Calculated properties

* gaseous Ru(acac)2(CO)2, name: bis(acetylacetonato)dicarbonylruthenium: ωB97X-D3(BJ) zero-point energy 6.710 eV
* the reaction CO* → C* + O* on Rh(111) precovered with 9.9 CO per nm², 1.01 nm² cell: optB88-vdW//rev-vdW-DF2 (remark: the same calculation in rev-vdW-DF2 missed its lab check on clean surfaces' barriers) intrinsic activation energy of the surface step, from the adsorbed reactant 3.55 eV, ETS − E(separately adsorbed products) 1.85 eV, transition-state energy relative to the gas-phase reactant 2.06 eV, ETS(covered) − ETS(clean), both relative to the gas phase 1.22 eV